First-principles data

ScH₂Cl (P6/mmm, #191)
functional: DFT (PBE)
remark: without LO-TO splitting
highest optical phonon frequency at Γ: 1309 cm-1

NaLiO₈Cl₂ (Amm2, #38), +1.2% biaxial strain in the (100) plane
functional: DFT (PBE)
atomic volume: 14.0 Å³/atom

Ag2I3 (R-3c)
functional: DFT (PBEsol)
shear modulus (VRH average): 4.21 GPa
Hill Young's modulus EH: 12.14 GPa
Hill-averaged Poisson ratio: 0.442
longitudinal acoustic velocity (polycrystalline average): 2.512 km s⁻¹
vt (polycrystal): 0.811 km s⁻¹
elastic Debye temperature θD: 87.56 K

Mg₃Cd₂Zn₃O₈ (P3m1, #156), +3% uniaxial strain along [1-100], other dimensions held
functional: MACE-MPA-0 (machine-learned potential)
energy relative to the unstrained structure: 5.399 meV/atom
uniaxial stress (+ tensile, − compressive): 4.272 GPa

Pb₂Bi (P6/mmm, #191)
functional: PET-OMAD-S (machine-learned potential)
E_form: 0.07 eV per atom

GaSbBr6, sheet, +3% biaxial strain in its plane
functional: DFT (PBE)
mean NN distance: 2.629 Å
z_max − z_min of the atomic positions: 3.032 Å
shortest bond length from Br to its first coordination sphere: 2.595 Å
longest Br bond length in the first coordination shell: 2.867 Å

Sr₂TiRuO₆ (I4/m, #87), -0.5% biaxial strain in the (001) plane
functional: MACE-MPA-0 (machine-learned potential)
atomic volume: 12.4 Å³/atom

MgCdCuO₃ (P3m1, #156)
functional: MACE-MPA-0 (machine-learned potential)
bulk elastic modulus: 100 GPa

Ir₂Cu (I4/mcm, #140)
functional: MACE-MPA-0 (machine-learned potential)
shear modulus (VRH average): 52.81 GPa
Hill Young's modulus EH: 149.2 GPa
single-crystal elastic constant C11: 303.9 GPa
single-crystal elastic constant C12: 283.7 GPa
single-crystal elastic constant C13: 238.7 GPa
single-crystal elastic constant C33: 448.8 GPa

KFeSi₂O₆ (C2/c, #15)
functional: PBE+U
magnetization M: 0.00 μ_B/atom

K2PtF4 (Fmmm)
functional: DFT (PBEsol)
crystal density: 4.665 g cm⁻³
mean NN distance: 2.230 Å
cell parameter a: 6.295 Å
b: 6.340 Å
c lattice constant: 12.46 Å
average of the 6 shortest interatomic distances from the Pt site: 2.164 Å

La₂ScLuO₆ (Pm, #6), +1% uniaxial strain along [001]
functional: DFT (PBE)
longest Sc bond length in the first coordination shell: 2.046 Å
average Poisson strain: -0.312 %

ZrWC₂ (P4/mmm, #123), on the lattice of ZrTaC2
functional: PET-OMat-S (machine-learned potential)
single-crystal elastic constant C44: 150.6 GPa
Hill-averaged Poisson ratio: 0.230
longitudinal acoustic velocity (polycrystalline average): 6.622 km s⁻¹
vt (polycrystal): 3.922 km s⁻¹
elastic Debye temperature θD: 564.5 K

PbPd₂O₃ (Cmmm, #65)
functional: MACE-MPA-0 (machine-learned potential)
atomic volume: 15.2 Å³/atom

Ti2NbVSi4 (Pmmm), +1.5% biaxial strain in the (001) plane
functional: PET-MAD-S 1.6 (machine-learned potential)
energy relative to the unstrained structure: 3.322 meV/atom
average in-plane stress (tensile positive): 2.446 GPa

PtNi₃Al₄ (Pm, #6)
functional: MACE-MPA-0 (machine-learned potential)
atomic volume: 12.9 Å³/atom

Ba₂FeMoSe₆ (I4/m, #87), at 6 GPa
functional: DFT (LDA)
remark: doubtful
magnetization M: 0.18 μ_B/atom

Na₆CSe (P-6m2, #187)
functional: DFT (PBEsol)
atomic volume: 22.5 Å³/atom

NbS₂, two-dimensional (2D) nanosheet, -1.5% uniaxial strain in its plane, at right angles to a shortest lattice vector
functional: DFT (PBE)
DOS within ~0.2 eV of EF: 0.870 states/eV per atom
energy relative to the unstrained structure: 1.938 meV/atom
uniaxial stress (tension positive): -1.280 N/m

PtCd₂Zn (P4/mmm, #123), +2% uniaxial strain along [001]
functional: optB88-vdW
DOS within ~0.2 eV of EF: 0.370 states/eV per atom
average vF: 9.442 10⁵ m/s
uniaxial stress (+ tensile, − compressive): 0.973 GPa

Fe3PtNi8 (C2/m)
functional: WC
DOS within ~0.4 eV of EF: 0.879 states/eV per atom
spin polarisation near the Fermi level: -54.85 %
maximum spin magnetic moment on a single atom: 2.903 μ_B

Co₃NiCu₄ (C2, #5), +1% biaxial strain in the (100) plane, other dimensions held
functional: MACE-MPA-0 (machine-learned potential)
energy relative to the unstrained structure: 2.724 meV/atom
average in-plane stress (tensile positive): 3.706 GPa

Mg₃NCl₃ (Pm-3m, #221)
functional: PW91+U
remark: doubtful
direction-averaged hole mass mh (harmonic mean): 0.644 m0

h-BN (P63/mmc), -1.5% uniaxial strain along [1-100]
functional: optB88-vdW
energy relative to the unstrained structure: 5.575 meV/atom
uniaxial stress (+ tensile, − compressive): -12.91 GPa